Calculated properties

* RuCrSb2 [Pmc21], spins 90° spiral: AM05 (remark: doubtful) energy relative to the ferromagnetically initialized state 47.66 meV per Cr atom
* MgCrF5 [C2/c], spins up-up-down-down: r²SCAN (remark: doubtful: differences from other cells or methods may come from unequal k-meshes, smearings or other settings) energy relative to the ferromagnetically initialized state 22.57 meV per Cr atom
* SrCuCrS3 [P21/m], spins 90° spiral: HSE06 (remark: doubtful: the k-mesh, or the interpolation on it, may be too coarse) energy relative to the ferromagnetically initialized state 66.03 meV per Cr atom
* CrCo3Sb4 [P-3m1], spins up-up-down: HSE06 (remark: doubtful) energy relative to the ferromagnetically initialized state 183.9 meV per Cr atom
* CrTi2NbN4 [Cm], spins 120° spiral: BLYP (remark: doubtful: it includes the strain energy of another functional's geometry) energy relative to the ferromagnetically initialized state 47.82 meV per Cr atom
* Cr3Zn3O8 [R-3m], spins 120° order: LDA (remark: doubtful: the smearing may have much effect on the result) energy relative to the ferromagnetically initialized state 15.85 meV per Cr atom
* Ag2CrO2 [P-3m1], spins up-up-down: r²SCAN (remark: doubtful) energy relative to the ferromagnetically initialized state 22.15 meV per Cr atom
* CrPt3 [P63/mmc], spins up-down-up-down: PBEsol (remark: doubtful) energy relative to the ferromagnetically initialized state 7.333 meV per Cr atom